DFT results

We ran r2SCAN+rVV10 on the ligand transfer F* + Htfac → tfac* + HF (tfac = trifluoroacetylacetonate), which hands tfac to a top Zn atom (originally bonded to 4 F and 1 O) on fluorine-passivated wurtzite ZnO(101̄0) with 11.9 fluorine atoms per nm² (1.34 nm² slab cell) (remark: the surface is metastable, as it has a lower form) and found that its length of the newly formed O-Zn bond in the product is 2.06 Å.